First-principles data

With HISS, we obtain for Ag2CuAsS4 in I-42m a calculated band gap of 1.95 eV.

With HSE, we obtain for MnBeZn2O4 in I-42m (-1.6% uniaxial strain along [110]) a calculated band gap of 2.18 eV.

Calculations on K4H2ClBr in P2/m (-1.5% (001) biaxial strain) with DD-RSH-CAM yield a calculated band gap of 6.63 eV.

With GGA-PBEsol, we obtain for SiO2 (silica) in C222_1 (under +1.2% shear between [100] and [010]) a calculated band gap of 5.59 eV. Experiment gives unstrained SiO2 (amorphous, fused silica) a band gap of 9.0 eV (298 K).